Computed values

PBEsol+DMFT predicts that Mo₃Se₇TeV (space group No. 156) has a largest lasting magnetic moment of any d shell in the paramagnetic regime of 0.689 μ_B and a maximum equal-time d-shell moment of 1.923 μ_B. PBEsol+DMFT predicts that AgFe₂Pd₈ (space group No. 12) has a largest lasting magnetic moment of any d shell in the paramagnetic regime of 3.013 μ_B and a maximum equal-time d-shell moment of 3.121 μ_B. PBEsol+DMFT gives Pt(Ir) in CrIrTi₂ (space group No. 123) (1 out of 8) a largest lasting magnetic moment of any d shell in the paramagnetic regime of 0.691 μ_B and a maximum equal-time d-shell moment of 2.115 μ_B. PBEsol+DMFT gives PRuY (space group No. 189) a largest lasting magnetic moment of any d shell in the paramagnetic regime of 0.099 μ_B and a maximum equal-time d-shell moment of 1.463 μ_B. PBEsol+DMFT gives Ni(Mg) (site 2 of 3) in wadsleyite (magnesium orthosilicate) (space group No. 74) (1 out of 16) a largest lasting magnetic moment of any d shell in the paramagnetic regime of 1.879 μ_B and a maximum equal-time d-shell moment of 1.910 μ_B. PBEsol+DMFT predicts that Ag(Si) in B20 nickel monosilicide (space group No. 198) (1 out of 16) has a largest lasting magnetic moment of any d shell in the paramagnetic regime of 0.047 μ_B and a maximum equal-time d-shell moment of 0.970 μ_B. PBEsol+DMFT gives Vac(Ni) (q = 0) in CoNiSi₂V₂ (space group No. 166) (supercell size: 24 atoms) a largest lasting magnetic moment of any d shell in the paramagnetic regime of 0.730 μ_B and a maximum equal-time d-shell moment of 2.084 μ_B. PBEsol+DMFT predicts that Co₇Ni₂ (space group No. 162) has a largest lasting magnetic moment of any d shell in the paramagnetic regime of 0.971 μ_B and a maximum equal-time d-shell moment of 1.659 μ_B. PBEsol+DMFT predicts that FeHf₆Se₂ (space group No. 157) has a largest lasting magnetic moment of any d shell in the paramagnetic regime of 0.223 μ_B and a maximum equal-time d-shell moment of 1.739 μ_B. PBEsol+DMFT gives Ta substituting for Nb (site 2 of 2) in Nb2MoSe4Te2 (space group P3m1) (12.5% Ta) a largest lasting magnetic moment of any d shell in the paramagnetic regime of 0.313 μ_B and a maximum equal-time d-shell moment of 1.800 μ_B. PBEsol+DMFT predicts that Fe(Mg) in karrooite (magnesium dititanate) (space group No. 63) (1 out of 6) has a largest lasting magnetic moment of any d shell in the paramagnetic regime of 3.813 μ_B and a maximum equal-time d-shell moment of 3.845 μ_B. PBEsol+DMFT predicts that Fe₉S₆Se₂ (space group No. 139) has a largest lasting magnetic moment of any d shell in the paramagnetic regime of 1.222 μ_B, a maximum equal-time d-shell moment of 2.074 μ_B and a quasiparticle mass renormalization of 2.670. PBEsol+DMFT gives CoCr(001) (space group No. 51) (12.9-Å-thick slab) a largest lasting magnetic moment of any d shell in the paramagnetic regime of 1.442 μ_B, a maximum equal-time d-shell moment of 2.585 μ_B and a quasiparticle mass renormalization of 1.783. PBEsol+DMFT predicts that Fe substituting for Ga in MnGa4 (space group R-3m) (1 in 24) has a largest lasting magnetic moment of any d shell in the paramagnetic regime of 2.156 μ_B and a maximum equal-time d-shell moment of 2.448 μ_B. PBEsol+DMFT gives Zn(Co) in CoIr₂Ni (space group No. 139) (x_Zn = 20%) a largest lasting magnetic moment of any d shell in the paramagnetic regime of 0.383 μ_B and a maximum equal-time d-shell moment of 1.521 μ_B. PBEsol+DMFT predicts that Mg substituting for Mn in MnCu2In (space group Fm-3m) (1 in 8) has a largest lasting magnetic moment of any d shell in the paramagnetic regime of 3.593 μ_B and a maximum equal-time d-shell moment of 3.713 μ_B. PBEsol+DMFT predicts that Co₂Fe(10-10) (space group No. 164) (10.2-Å-thick slab) has a largest lasting magnetic moment of any d shell in the paramagnetic regime of 2.695 μ_B and a maximum equal-time d-shell moment of 2.864 μ_B. PBEsol+DMFT predicts that V(Co) (q = 0) in CCoTb (space group No. 131) (supercell size: 24 atoms) has a largest lasting magnetic moment of any d shell in the paramagnetic regime of 0.832 μ_B and a maximum equal-time d-shell moment of 1.606 μ_B. PBEsol+DMFT predicts that NiPO4 (space group I41md) has a largest lasting magnetic moment of any d shell in the paramagnetic regime of 0.877 μ_B and a maximum equal-time d-shell moment of 1.362 μ_B. PBEsol+DMFT gives Al₂Mn(010) (space group No. 70) (5.9-Å-thick slab) a largest lasting magnetic moment of any d shell in the paramagnetic regime of 2.702 μ_B and a maximum equal-time d-shell moment of 3.016 μ_B. PBEsol+DMFT predicts that a neutral Cu vacancy in Cu2Cr3SbS8 (space group R-3m) (28-atom cell) has a largest lasting magnetic moment of any d shell in the paramagnetic regime of 3.069 μ_B and a maximum equal-time d-shell moment of 3.305 μ_B. PBEsol+DMFT gives Vac(Si) (q = 0) (site 3 of 3) in Ni₂Si₃V (space group No. 115) (supercell size: 24 atoms) a largest lasting magnetic moment of any d shell in the paramagnetic regime of 0.876 μ_B and a maximum equal-time d-shell moment of 2.038 μ_B. PBEsol+DMFT predicts that Cu substituting for Cr in VW4CrN6 (space group P3m1) (1 in 4) has a largest lasting magnetic moment of any d shell in the paramagnetic regime of 1.338 μ_B and a maximum equal-time d-shell moment of 2.322 μ_B. PBEsol+DMFT gives FeGaMnV(110) (space group No. 216) (6.0-Å-thick slab) a largest lasting magnetic moment of any d shell in the paramagnetic regime of 3.547 μ_B and a maximum equal-time d-shell moment of 3.692 μ_B.